DFT results

compound & space group & case & theory & remark & result \\
\hline
aluminium nitride & - & B–Sc complex ($\mathrm{B_{Al}}$–$\mathrm{Sc_{Al}}$), charge -1, spin 1/2, about C1 symmetry, nucleus: Al with 4 N at 1.82 to 1.90 Å, 3.25 Å from the atom with the most spin & DD-PBE0 on HSE06 geometries & - & ²⁷Al quadrupolar coupling constant -4.54 MHz; net unpaired spin inside the atomic Voronoi polyhedron 0.012 electrons \\
monoclinic hafnium(IV) oxide & #14 & Lu on the Hf site ($\mathrm{Lu_{Hf}}$), charge +1, spin 1, about C1 symmetry, nucleus: O with 2 Hf at 2.10 to 2.27 Å and 1 Lu at 2.25 Å, 2.82 Å from the atom with the most spin & r2SCAN on HSE06 geometries & a lower, rearranged state exists; in a test radical the isotropic part was over 25% off the all-electron value & ¹⁷O isotropic hyperfine coupling constant -41.0 MHz; uniaxial hyperfine constant b of the oxygen-17 nucleus (A∥ = a + 2b) -45.8 MHz \\
the aqueous cleavage of the Si-O bond of Si(OH)3-OSi(NH2)3 (a cluster model of silicon oxynitride) by F⁻ & - & 3 further explicit waters, etchant at 1 mol/L, associative path & ωB97M-V/SMD//B3LYP-D4 & this method missed its lab check & ΔG‡ component at 25 °C from the electronic energy in vacuum -77.9 kJ mol⁻¹; continuum solvation contribution to the Gibbs energy of activation at 25 °C 54.7 kJ mol⁻¹; zero-point correction to the Gibbs free energy barrier at 25 °C 18.2 kJ mol⁻¹; thermal correction to ΔH‡ at 25 °C (ZPE not included) -7.2 kJ mol⁻¹; −TΔ‡S (25 °C) 71.4 kJ mol⁻¹ \\
gallium mononitride & - & F–Li complex ($\mathrm{F_{N}}$–$\mathrm{Li_{Ga}}$), charge 0, Cs symmetry, local vibrational mode: the 3rd highest of 6, mostly of atoms other than the defect's Li and F, in a phonon gap & PBEsol at r2SCAN's lattice & its lab check passed, but had no case like this & harmonic wavenumber for a supercell of 72 lattice sites with single-k-point sampling 486 cm-1 \\